First-principles data

With r2SCAN, we obtain for Sn2GeSe4 in C2/m a volume of 26.1 Å³ per atom.

With AM05, we obtain for CoCdLi2N2 in Cm a volume of 11.1 Å³ per atom.